Calculated properties

DD-r2SCANH gives SrAl2S4 (space group I422) a theoretical smallest valence-to-conduction band gap at the same k-point of 5.767 eV.